MS1 predicts that HfNbPt2Te8 (No. 12) (remark: doubtful: it includes the strain energy of another functional's geometry) has an E_form of -0.51 eV atom⁻¹. PBEsol predicts that Al2C5Mo2Ru (No. 160) has an E_form of 0.32 eV atom⁻¹.